Simulation summary

Formula  Case  Theory  Result
(100) surface of molybdenum, initially bare, with 20.2 chlorine atoms added per square nanometer  recoil ejection of Cl from the surface, kick along the outward normal to the Cl atom, which has 1 Cl-Mo bond to the surface and lies 2.27 Å below the highest atom, 0.79 nm² cell at 0 K, one trajectory after a recoil of 5.484 eV  r²SCAN molecular dynamics  instantaneous restoring force experienced by Cl at time 80.87 fs 0.86 eV/Å; instantaneous restoring force experienced by Cl at time 96.6 fs 0.71 eV/Å; instantaneous restoring force experienced by Cl at time 113.69 fs 0.57 eV/Å; instantaneous restoring force experienced by Cl at time 132.02 fs 0.40 eV/Å; instantaneous restoring force experienced by Cl at time 151.3 fs 0.25 eV/Å
(111) surface of copper, initially bare, with 18.2 chlorine atoms added per square nanometer  recoil ejection of Cl from the surface, kick along the outward normal to the Cl atom, which has 2 Cl-Cu bonds to the surface and is outermost, 0.66 nm² cell at 0 K, one trajectory after a recoil of 4.337 eV  r²SCAN molecular dynamics  instantaneous restoring force experienced by Cl at time 10.64 fs 2.03 eV/Å; instantaneous restoring force experienced by Cl at time 23.57 fs 2.05 eV/Å; instantaneous restoring force experienced by Cl at time 39.36 fs 1.49 eV/Å; instantaneous restoring force experienced by Cl at time 58.95 fs 0.80 eV/Å; instantaneous restoring force experienced by Cl at time 78.18 fs 0.42 eV/Å